DFT results

formula & system & functional & remark & energy of formation from the perovskites, 0.75 PbTiO$_3$ + 0.25 PbZrO$_3$ [meV per formula unit] \\
\hline
perovskite PbTiO3 with 2 Zr for Ti in 8 formula units & one quasi-random cell, stress-free & DFT (LDA) & not checked against measurements; functionals give different forms of the perovskite cell & 41.1 \\